crystal; symmetry; theory; remark; energy of mixing from GaAs and AlAs in the P63mc structure [meV/atom]
Al5GaAs6; P31m; hybrid DFT (HSE06); doubtful: it includes the strain energy of another functional's geometry; 1.102